compound, symmetry, system, theory, remark, result
MoYB4, Pbam, p-type conduction, r²SCAN + spin-orbit coupling, "The undoped crystal's own electrons and holes change the coefficient by 10 μV/K or more up to 10¹⁸ per cm³ at 300 K, up to 10¹⁹ at 600 K and up to 10²⁰ at 900 K, and the second set's often at heavier doping and lower temperature too. Those values, of which some even have their sign reversed, hang on the gap, and on giving electrons and holes the same relaxation time. r2SCAN usually makes a gap too narrow. HSE06 gives these bands a gap of 0.54 eV", 600 K Seebeck coefficient when doped to 1e+18 carriers per cubic centimeter 31 μV/K; 600 K Seebeck coefficient when doped to 1e+19 carriers per cubic centimeter 192 μV/K; 600 K Seebeck coefficient when doped to 1e+20 carriers per cubic centimeter 234 μV/K; 600 K Seebeck coefficient when doped to 1e+21 carriers per cubic centimeter 77 μV/K
ScBi3S6, R-3, p-type conduction, r²SCAN + spin-orbit coupling, "The undoped crystal's own electrons and holes change the coefficient by 10 μV/K or more up to 10¹⁸ per cm³ at 900 K, and the second set's often at heavier doping and lower temperature too. Those values hang on the gap, and on giving electrons and holes the same relaxation time. r2SCAN usually makes a gap too narrow. HSE06 gives these bands a gap of 1.78 eV", 600 K Seebeck coefficient when doped to 1e+18 carriers per cubic centimeter 741 μV/K; 600 K Seebeck coefficient when doped to 1e+19 carriers per cubic centimeter 543 μV/K; 600 K Seebeck coefficient when doped to 1e+20 carriers per cubic centimeter 344 μV/K; 600 K Seebeck coefficient when doped to 1e+21 carriers per cubic centimeter 147 μV/K
Zn2(BO3)(OH), P21, electrons, r²SCAN + spin-orbit coupling, -, 600 K Seebeck coefficient when doped to 1e+18 carriers per cubic centimeter -486 μV/K; 600 K Seebeck coefficient when doped to 1e+19 carriers per cubic centimeter -291 μV/K; 600 K Seebeck coefficient when doped to 1e+20 carriers per cubic centimeter -119 μV/K
GaNa5Ge2, P21/m, p-type conduction, r²SCAN + spin-orbit coupling, "The undoped crystal's own electrons and holes change the coefficient by 10 μV/K or more up to 10¹⁹ per cm³ at 600 K and up to 10²⁰ at 900 K, and the second set's often at heavier doping and lower temperature too. Those values, of which some even have their sign reversed, hang on the gap, and on giving electrons and holes the same relaxation time. r2SCAN usually makes a gap too narrow. HSE06 gives these bands a gap of 0.38 eV", 600 K Seebeck coefficient when doped to 1e+18 carriers per cubic centimeter -64 μV/K; 600 K Seebeck coefficient when doped to 1e+19 carriers per cubic centimeter 463 μV/K; 600 K Seebeck coefficient when doped to 1e+20 carriers per cubic centimeter 308 μV/K; 600 K Seebeck coefficient when doped to 1e+21 carriers per cubic centimeter 145 μV/K
Ca2Al(SO4)2ClF2·4H2O, I4/m, p-type conduction, HSE06 + spin-orbit coupling, "The holes are so heavy that they may hop rather than move in bands, which the calculation assumes", 600 K Seebeck coefficient when doped to 1e+18 carriers per cubic centimeter 799 μV/K; 600 K Seebeck coefficient when doped to 1e+19 carriers per cubic centimeter 601 μV/K; 600 K Seebeck coefficient when doped to 1e+20 carriers per cubic centimeter 402 μV/K; 600 K Seebeck coefficient when doped to 1e+21 carriers per cubic centimeter 202 μV/K
InF2, C2/c, n-type carriers, HSE06 + spin-orbit coupling, -, 600 K Seebeck coefficient when doped to 1e+18 carriers per cubic centimeter -500 μV/K; 600 K Seebeck coefficient when doped to 1e+19 carriers per cubic centimeter -304 μV/K; 600 K Seebeck coefficient when doped to 1e+20 carriers per cubic centimeter -128 μV/K
2H-MoS2, P63/mmc, holes, r²SCAN + spin-orbit coupling, "The undoped crystal's own electrons and holes change the coefficient by 10 μV/K or more up to 10¹⁸ per cm³ at 900 K, and the second set's often at heavier doping and lower temperature too. Those values hang on the gap, and on giving electrons and holes the same relaxation time. r2SCAN usually makes a gap too narrow. HSE06 gives these bands a gap of 1.42 eV", 600 K Seebeck coefficient when doped to 1e+18 carriers per cubic centimeter 548 μV/K; 600 K Seebeck coefficient when doped to 1e+19 carriers per cubic centimeter 352 μV/K; 600 K Seebeck coefficient when doped to 1e+20 carriers per cubic centimeter 170 μV/K; 600 K Seebeck coefficient when doped to 1e+21 carriers per cubic centimeter 47 μV/K
SeS, C2, p-type conduction, r²SCAN + spin-orbit coupling, -, 600 K Seebeck coefficient when doped to 1e+18 carriers per cubic centimeter 649 μV/K; 600 K Seebeck coefficient when doped to 1e+19 carriers per cubic centimeter 451 μV/K; 600 K Seebeck coefficient when doped to 1e+20 carriers per cubic centimeter 259 μV/K; 600 K Seebeck coefficient when doped to 1e+21 carriers per cubic centimeter 108 μV/K